Calculated properties

[DFT (r2SCAN)] tetragonal Sr₂Pd₄CuGa₃ (P4̄m2, tetragonal): interband ε2 (3 eV) = 7.1, interband ε2 (5 eV) = 4.0
[DFT (r2SCAN)] cubic Ba₄Pd₃ (I4̄3d, cubic): bulk modulus = 27 GPa
[DFT (r2SCAN)] monoclinic Sc₂Au₂SnSi (Pm, monoclinic), 119Sn Mössbauer spectrum: mean isomer shift against CaSnO3 or SnO2 = 1.64 mm/s
[DFT (r2SCAN)] rhombohedral Ba₂Pd₆ZnSi (R3̄m, rhombohedral): volume = 21.2 Å³ per atom
[r2SCAN+rVV10] tetragonal Rb₃Mg₂Br₂Cl₅ (I4/mmm, tetragonal): bulk over shear modulus = 2.17, longitudinal sound speed = 3.77 km/s, transverse sound speed = 2.02 km/s, mean sound speed = 2.25 km/s, Debye temperature = 222 K, minimum lattice thermal conductivity = 0.47 W/(m K)
[DFT (r2SCAN)] monoclinic Na₃BP₂O₈ (C2/c, monoclinic): mean Bader charge (Na) = 0.90 e, mean Bader charge (B) = 2.45 e, mean Bader charge (P) = 3.87 e, mean Bader charge (O) = -1.61 e
[DFT (r2SCAN)] trigonal PbPdUO₆ (P3̄1c, trigonal): mean Bader charge (Pb) = 1.55 e, mean Bader charge (Pd) = 1.48 e, mean Bader charge (U) = 2.95 e, mean Bader charge (O) = -1.00 e
[DFT (r2SCAN)] tetragonal VCoRhGe (I4̄m2, tetragonal): interband ε2 (0.5 eV) = 60, interband ε2 (0.75 eV) = 49, interband ε2 (1 eV) = 35, interband ε2 (1.25 eV) = 29, interband ε2 (1.5 eV) = 26, interband ε2 (2 eV) = 32
[r2SCAN+rVV10 shifted to the HSE06 gap] monoclinic Sr₂GeSb₂ (P2₁/c, monoclinic): refractive index at long wavelengths = 3.60, electronic permittivity = 13.0, refractive index at 589 nm = 3.58, birefringence at long wavelengths = 0.432, birefringence at 589 nm = 0.240, onset of direct absorption at 1 per μm = 1.16 eV
[DFT (r2SCAN)] B2 YbIr: interband ε2 (0.5 eV) = 109, interband ε2 (0.75 eV) = 52, interband ε2 (1 eV) = 29, interband ε2 (1.25 eV) = 17, interband ε2 (1.5 eV) = 15, interband ε2 (2 eV) = 11
[DFT (r2SCAN)] hexagonal YZr₂Cu₆ (P6/mmm, hexagonal): interband ε2 (3 eV) = 11, interband ε2 (5 eV) = 5.7
[hybrid DFT (HSE06)] orthorhombic Ca₃Sn₂O₇ (Cmc2₁, orthorhombic): calculated band gap = 4.45 eV
[DFT (r2SCAN)] cubic Nb₃V (Fm3̄m, cubic) (remark: metallic, and in good metals electrons carry most of the heat): electronic thermal conductivity by Wiedemann Franz at 300 K = 25 W/(m K), bulk over shear modulus = 3.91, longitudinal sound speed = 5.15 km/s, transverse sound speed = 2.25 km/s, mean sound speed = 2.54 km/s, Debye temperature = 293 K, minimum lattice thermal conductivity = 0.80 W/(m K); vs experimental value: Nb0.75V0.25 (alloy, Im-3m): Debye temperature 278 K (calorimetric)
[r2SCAN+rVV10] monoclinic Rb₃AuTe (P2₁/m, monoclinic): electrons per atom (filled shells, Rb 4p) = 6.0, band centre from the valence band top (filled shells, Rb 4p) = -12.22 eV, electrons per atom (filled shells, Au 5d) = 9.9, band centre from the valence band top (filled shells, Au 5d) = -3.29 eV, electrons per atom (filled shells, Te 5s) = 1.8, band centre from the valence band top (filled shells, Te 5s) = -10.00 eV
[DFT (r2SCAN)] tetragonal MgRu₂Sb₂ (I4/mmm, tetragonal) (remark: elastically unstable): density = 7.46 g/cm³
[r2SCAN+rVV10 shifted to the HSE06 gap] monoclinic Sn₂(SO₄)F₂·H₂O (P2₁/c, monoclinic): refractive index at 589 nm (at 43° from a) = 1.84, refractive index at 589 nm (along b) = 1.85, refractive index at 589 nm (at 42° from c) = 1.88